Formula & Symmetry & Method & Formation enthalpy [eV/atom] \\
\hline
Ba$_3$Cu$_2$Se$_2$F$_4$ & I4/mmm & HSE06 hybrid DFT & -2.72 \\